With DFT (r2SCAN), we obtain for a largely disordered LuZn/a-Al2O3 stack, with 2 O/nm² at the interface (remark: a learned potential made the glass; this method failed its lab check) an effective work function of 3.606 eV. With DFT (r2SCAN), we obtain for a largely disordered NbPb/a-ZrO2 stack, with 4.5 O/nm² at the interface (remark: a learned potential made the glass; this method failed its lab check) an effective work function of 3.979 eV. With DFT (r2SCAN), we obtain for a crystalline Zr3NbN4/a-Al2O3 stack (remark: a learned potential made the glass; this method failed its lab check) an effective work function of 3.092 eV. With DFT (r2SCAN), we obtain for Ir3Ta on amorphous HfO2 (remark: a learned potential made the glass; this method failed a lab check: effective work function on HfO₂) an effective work function of 4.394 eV. Calculations on a crystalline Tc3Ag/a-Al2O3 stack, with 4.5 O/nm² at the interface with DFT (r2SCAN) (remark: a learned potential made the glass; this method failed its lab check) yield an effective work function of 5.011 eV. With DFT (r2SCAN), we obtain for a crystalline IrV/a-HfSiO4 stack, with 7 O/nm² at the interface (remark: a learned potential made the glass; this method failed its lab check) an effective work function of 5.645 eV. With DFT (r2SCAN), we obtain for crystalline Ru3Zn on amorphous HfO2 (remark: a learned potential made the glass; this method failed its lab check) an effective work function of 4.433 eV. Calculations on crystalline Ti3HfN4 on amorphous HfO2 with 7 O/nm² between them with DFT (r2SCAN) (remark: a learned potential made the glass; this method failed its lab check) yield an effective work function of 5.193 eV. Calculations on largely disordered Pb3Ru on amorphous HfSiO4 with 2 O/nm² between them with DFT (r2SCAN) (remark: a learned potential made the glass; this method failed its lab check) yield an effective work function of 4.704 eV. With DFT (r2SCAN), we obtain for a crystalline TiAlC2/a-HfO2 stack, with 2 O/nm² at the interface (remark: a learned potential made the glass; this method failed its lab check) an effective work function of 3.596 eV. With DFT (r2SCAN), we obtain for a crystalline Ni/a-Al2O3 stack, with 4.5 O/nm² at the interface (remark: a learned potential made the glass; this method failed its lab check) an effective work function of 5.576 eV. With DFT (r2SCAN), we obtain for a largely disordered Al3Zr/a-HfO2 stack, with 2 O/nm² at the interface (remark: a learned potential made the glass; this method failed its lab check) an effective work function of 3.517 eV. Calculations on a crystalline HfNb/a-HfO2 stack, with 4.5 O/nm² at the interface with DFT (r2SCAN) (remark: a learned potential made the glass; this method failed its lab check) yield an effective work function of 3.580 eV. With DFT (r2SCAN), we obtain for a crystalline CuNi/a-ZrO2 stack, with 4.5 O/nm² at the interface (remark: a learned potential made the glass; this method failed its lab check) an effective work function of 5.441 eV. Calculations on a TiZr/a-ZrO2 stack with DFT (r2SCAN) (remark: a learned potential made the glass; this method failed a lab check: effective work function on HfO₂) yield an effective work function of 3.713 eV. Calculations on a crystalline Nb3TaC4/a-Al2O3 stack, with 7 O/nm² at the interface with DFT (r2SCAN) (remark: a learned potential made the glass; this method failed its lab check) yield an effective work function of 4.547 eV. With DFT (r2SCAN), we obtain for a crystalline TaTi/a-HfSiO4 stack, with 2 O/nm² at the interface (remark: a learned potential made the glass; this method failed its lab check) an effective work function of 4.071 eV. Calculations on a Ni3Mo/a-SiO2 stack with DFT (r2SCAN) (remark: a learned potential made the glass) yield an effective work function of 4.382 eV, a work function of the parted electrode of 4.490 eV and a unrelaxed work of separation of 0.749 J/m². Calculations on a Ga3Ag/a-Al2O3 stack with DFT (r2SCAN) (remark: a learned potential made the glass; this method failed a lab check: effective work function on HfO₂) yield an effective work function of 4.008 eV. Calculations on Hf3Pd on amorphous SiO2 with DFT (r2SCAN) (remark: a learned potential made the glass) yield an effective work function of 3.633 eV, a work function of the parted electrode of 3.562 eV and a unrelaxed work of separation of 2.574 J/m². Calculations on a HfMg/a-HfO2 stack with DFT (r2SCAN) (remark: a learned potential made the glass; this method failed a lab check: effective work function on HfO₂) yield an effective work function of 3.316 eV. Calculations on a crystalline NbC/a-HfSiO4 stack, with 7 O/nm² at the interface with DFT (r2SCAN) (remark: a learned potential made the glass; this method failed its lab check) yield an effective work function of 4.434 eV. With DFT (r2SCAN), we obtain for a Pt3Re/a-Al2O3 stack (remark: a learned potential made the glass; this method failed a lab check: effective work function on HfO₂) an effective work function of 5.257 eV. Calculations on a Lu3Pd/a-HfO2 stack with DFT (r2SCAN) (remark: a learned potential made the glass; this method failed a lab check: effective work function on HfO₂) yield an effective work function of 3.254 eV.